Computed values

## magnesium fluoride (100) (rutile type) with a gold (001) overlayer
r²SCAN+rVV10 results
remark: this method failed a lab check: a work of adhesion's change between two substrates
work of separation (WoS): 0.32 J/m²
work of adhesion (lesser of the work of separation and twice the metal surface energy): 0.32 J/m²
equilibrium contact angle: 141 degrees

## Pm-3m ThRh3(111) on P63/m Ba4Ta2O9(0001)
r²SCAN+rVV10 results
shortest film–substrate distance: 2.43 Å

## B substituting for Ge or Si at the SiO2/Si0.5Ge0.5(001) interface, 1.62×10¹⁴ atoms/cm²
r2SCAN meta-GGA results
remark: energies inside the insulator are largely the cost of charging the slab; an idealized interface; this method failed its lab check
energy with respect to the main interfacial site when replacing silicon in the first atomic layer of Si0.5Ge0.5: 0.58 eV
energy for Si-site substitution in the SiO2 interior with respect to the main interfacial site: 3.08 eV
energy for O-site substitution in the SiO2 interior with respect to the main interfacial site: 2.43 eV

## orthorhombic strontium zirconate (010)/cubic strontium sulfide (100)
r²SCAN+rVV10 with HSE06 band edges results
valence band offset ΔEv (positive if lower in SrS): -2.07 eV
conduction band offset ΔEc (positive if lower in SrS): -0.18 eV

## I4mm Pb2ZrTiO6(110) [perovskite (100)] on F-43m BN(100)
r²SCAN+rVV10 results
work of interfacial separation: 2.87 J/m²
shortest film–substrate distance: 1.38 Å
interface dipole: -1.15 eV

## NiGe(001)/Ge(001) junction with Mo replacing Ni at the interface, 1.03×10¹⁴ atoms/cm²
r2SCAN meta-GGA results
remark: the contact is strongly strained; an idealized interface; this method failed its lab check
bulk-to-interface segregation energy ΔE_seg (NiGe bulk reference): -0.62 eV

## crystalline W3Al–a-HfSiO4 interface
r2SCAN meta-GGA results
remark: a learned potential made the glass
Φm of the separated electrode: 4.818 eV
work per unit area to separate the interface without relaxation: 1.722 J/m²

## cubic platinum (111)/tetragonal tellurium dioxide (101)
r²SCAN+rVV10 results
remark: this method failed a lab check: work of separation
work of interfacial separation: 0.97 J/m²